Computed values

Compound & Symmetry & Case & Method & Result \\
\hline
Ti2NbGe3 & P-6m2 & - & HSE & density of states within about 0.2 eV of the Fermi energy 0.371 states/eV per atom \\
V4NbB4 & I4/m & on the lattice of V4NbC4 & r2SCAN+SOC & density of states within about 0.2 eV of the Fermi energy 0.432 states/eV per atom \\
Ta2HfB6 & P6/mmm & on the lattice of Ta2NbB6 & LDA (VWN) & density of states within about 0.2 eV of the Fermi energy 0.245 states/eV per atom \\
LaCuAl2Ga & I4mm & +1.5% biaxial strain in the (001) plane & HSE & density of states within about 0.2 eV of the Fermi energy 0.241 states/eV per atom; E$_{strain}$ 4.360 meV atom⁻¹; half-trace of the in-plane stress tensor (compression negative) 2.210 GPa \\
MgPd$_{2}$Cd & Fm$\bar{3}$m & using the MgPd$_{2}$Cu cell parameters & r²SCAN & density of states within about 0.2 eV of the Fermi energy 0.358 states/eV per atom; average Fermi velocity 8.642 10⁵ m/s; free-carrier plasma energy averaged over all directions 7.792 eV; direction-averaged ρλ 8.273 10⁻¹⁶ Ω m² \\
SrRuGa & P4/nmm & - & MS-B86bl & density of states within about 0.2 eV of the Fermi energy 0.581 states/eV per atom \\
TiMo$_{2}$Ru & Immm & using the TiV$_{2}$Ru cell parameters & HSE & density of states within about 0.2 eV of the Fermi energy 0.460 states/eV per atom; average Fermi velocity 7.522 10⁵ m/s \\
IrPt$_{3}$Rh$_{4}$ & R$\bar{3}$m & at 1.5 GPa & r2SCAN+SOC & density of states within about 0.2 eV of the Fermi energy 1.421 states/eV per atom \\
Mn2Co3Tl & Cmmm & on the lattice of Mn2Co3Al & HISS & density of states within about 0.2 eV of the Fermi energy 0.273 states/eV per atom; spin polarization near the Fermi level -17.13 %; max. atomic spin moment m$_{s}$ 4.156 μ_B \\
ScPtGa & P$\bar{6}$2m & - & HISS+SOC & density of states within about 0.2 eV of the Fermi energy 0.432 states/eV per atom \\
MoN & P6$_{3}$/mmc & +1.5% strain along [0001], no Poisson relaxation & HSE12 & density of states within about 0.2 eV of the Fermi energy 0.251 states/eV per atom; E$_{strain}$ 5.452 meV atom⁻¹; tension-positive uniaxial stress 11.75 GPa \\
TiHfZn$_{4}$ & F$\bar{4}$3m & - & HSE12 & density of states within about 0.2 eV of the Fermi energy 0.245 states/eV per atom; spin polarization near the Fermi level -5.83 %; max. atomic spin moment m$_{s}$ 1.683 μ_B \\
TiAlC$_{2}$ & P4/mmm & using the HfAlC$_{2}$ cell parameters & DFT-LDA & density of states within about 0.2 eV of the Fermi energy 0.552 states/eV per atom; average Fermi velocity 4.237 10⁵ m/s \\
TiNb$_{2}$Mo$_{3}$ & Cmmm & - & HSE & density of states within about 0.2 eV of the Fermi energy 0.845 states/eV per atom \\
Ag3BiS4 & I-42m & - & GGA-PBEsol & density of states within about 0.2 eV of the Fermi energy 0.566 states/eV per atom \\
NbPtSi & P6$_{3}$mc & - & r²SCAN & density of states within about 0.2 eV of the Fermi energy 0.662 states/eV per atom; free-carrier plasma energy averaged over all directions 3.413 eV; bare in-plane plasma frequency ω$_{p}$,ab 3.511 eV; intraband plasma frequency ω$_{p}$ (E ∥ c) 3.209 eV; direction-averaged ρλ 14.58 10⁻¹⁶ Ω m²; in-plane ρλ product 13.27 10⁻¹⁶ Ω m² \\
HfNbC & R3m & on the lattice of TiNbC & GGA-PBEsol & density of states within about 0.2 eV of the Fermi energy 0.619 states/eV per atom; average Fermi velocity 4.026 10⁵ m/s \\
CaRuAl$_{2}$ & P4/mmm & using the CaRuGa$_{2}$ cell parameters & r²SCAN & density of states within about 0.2 eV of the Fermi energy 0.342 states/eV per atom; average Fermi velocity 4.904 10⁵ m/s; free-carrier plasma energy averaged over all directions 4.045 eV; bare in-plane plasma frequency ω$_{p}$,ab 4.240 eV; intraband plasma frequency ω$_{p}$ (E ∥ c) 3.621 eV; direction-averaged ρλ 17.33 10⁻¹⁶ Ω m² \\
Al$_{2}$Y & I4/mmm & - & HSE & density of states within about 0.2 eV of the Fermi energy 0.610 states/eV per atom; average Fermi velocity 6.193 10⁵ m/s \\
A15 Nb$_{3}$Sn & Pm$\bar{3}$n & - & r2SCAN-L & density of states within about 0.2 eV of the Fermi energy 1.461 states/eV per atom \\
Ta$_{2}$W$_{5}$ & I4/mmm & - & r²SCAN & density of states within about 0.2 eV of the Fermi energy 0.379 states/eV per atom \\
A15 Ta3Au & Pm-3n & - & HSE12 & density of states within about 0.2 eV of the Fermi energy 0.883 states/eV per atom \\
TiNb$_{2}$Sb & P4$_{2}$/mmc & - & HSEsol & density of states within about 0.2 eV of the Fermi energy 0.712 states/eV per atom \\
Pd$_{2}$B & Pnnm & -3.6% biaxial strain in (100), no Poisson relaxation & SCAN & density of states within about 0.2 eV of the Fermi energy 0.231 states/eV per atom \\